Computed values

Within PBE0-D3(BJ)/SMD//B3LYP-D4, the aqueous cleavage of the Si-N bond of Si(OH)3-NHSiH3 (a cluster model of silicon nitride) by acetic acid (3 added explicit waters, c(etchant) = 1 mol/L, along the associative path) (remark: this method missed its lab check; ωB97M-V's Si-N barriers are far below those from measured etch rates) is found to have a maximum Gibbs energy rise from the reactants or any minimum to a later transition state at 25 °C of 46.3 kJ mol⁻¹ and a lg(k/s⁻¹) per bond from Eyring theory at 25 °C and c(etchant) = 1 mol/L of 4.7. Within transition-state theory on optB88-vdW//r²SCAN+rVV10, the reaction C4H11O3Si* + H* → C4H10 + H2O3Si* at a full inhibitor layer of butyltrihydroxysilane (bound by Si(nBu)(OH)3 → SiC4H11O3* + H*; 2.8 per nm²) on methylated amorphous SiO2 with 2.8 Si-CH3/nm² and 1.4 OH/nm² (model of SiOCH) (lateral cell area: 1.45 nm²) (remark: r2SCAN+rVV10 missed its lab check on layers' densities and losses; one patch of a glass that a learned potential made; the slab may have a lower form) is found to have an Arrhenius Ea,fwd at 250 °C of 2.49 eV, a log10 of the forward rate coefficient in s⁻¹ at 250 °C of -11.1, a log10 of the backward rate constant (s⁻¹) at 250 °C of -20.2 and a log10 k in s⁻¹ for the product desorption step at 250 °C of 11.7. a threefold-coordinated Ge atom with one dangling bond and three Ge neighbours, near the interface between GeO2 and Ge(001) (0.9 Å into the Ge from interface 1, total charge 0, reaction: Ge• + HF → Ge-F + H) was studied in DFT-HSE06 (remark: one path at one site in one model; not checked against measurements), where its initial-state energy relative to the isolated neutral dangling bond and gas-phase HF equals -0.09 eV, its final-state energy on the reaction path, measured from the unreacted neutral dangling bond and isolated HF equals 1.75 eV and its reaction energy for infinitely separated reactants and products equals 1.66 eV. Within ωB97M-V without VV10//ωB97X-D3(BJ), gaseous BH2(OH2) (name: aquadihydridoboron) is found to have a permanent dipole moment of 4.40 D. gaseous As(OEt) (name: ethoxoarsenic) was studied in binary-encounter-Bethe (BEB) theory on Hartree-Fock orbitals with an ωB97M-V threshold (remark: not checked against measurements), where its maximum total ionisation cross section by electron impact equals 10.5 Å² and its electron impact energy at maximum σ_ion equals 73 eV. the transition state of the gas-phase protolysis Mo(CH2CHCH2)Cp(CO)2 + HI → MoCpI(CO)2 + CH3CHCH2 (singlet pathway) was studied in ωB97X-D3(BJ), where its interatomic distance R(H-C) of the incipient bond equals 1.42 Å and its Mayer's bond order for the nascent hydrogen-carbon bond equals 0.35. gaseous Rh(O2CH) (name: (formato)rhodium) was studied in ωB97M-V//ωB97X-D3(BJ), where its Rh 4d weight in the hole orbital created by vertical ionization equals 96 %, its O 2p weight in the hole orbital created by vertical ionization equals 4 % and its rms radius of the hole orbital for vertical ionization equals 1.0 Å. Within PBEsol + dilute-defect thermodynamics, Vac_Al in cubic Al3Sc (space group Pm-3m, #221) (remark: not checked against measurements) is found to have an E_f,eff (low T, stoichiometric composition) of 1.27 eV. Within ωB97M-V//ωB97X-D3(BJ), the gas-phase dissociative ionization e⁻ + RuCp(allyl) → RuCp⁺ + allyl + 2 e⁻ (remark: not checked against measurements) is found to have a thermochemical threshold at 0 K of 9.53 eV. Within ωB97M-V//ωB97X-D3(BJ), the gas-phase dissociative electron attachment e⁻ + TiF(NH3) → TiF⁻ + NH3 (remark: not checked against measurements; a ground state's spin is unsure) is found to have a thermochemical threshold at 0 K of -0.10 eV. Within DFT-r2SCAN, the F_O defect in a-In-Ga-Zn-O with a cation ratio of In:Ga:Zn = 1:2:1 (O site coordinated by one Zn (1.99 Å), two In (2.16, 2.23 Å) and one Ga (2.18 Å) in the pristine host, Fermi level at CBM, relative to ½F2 and ½O2) (remark: a learned potential made the glass; not checked against measurements; one site in one model; includes a lasting rearrangement of the glass) is found to have a formation energy in charge state -1 of 0.19 eV. one Cu atom on free-standing monolayer 1H-NbS2 with one S vacancy in the upper face was studied in RPBE on rev-vdW-DF2 geometries (remark: the same calculation in r2SCAN+rVV10 missed its lab check), where its E_sheet + E_free atom − E_sheet+atom at the most stable site equals 2.37 eV, its transition-state energy for penetration relative to the free atom equals -0.20 eV, its energy relative to an adatom on the pristine sheet at its deepest site equals 0.29 eV and its transition-state energy of through-layer migration, adatom on the pristine layer as reference equals 2.47 eV.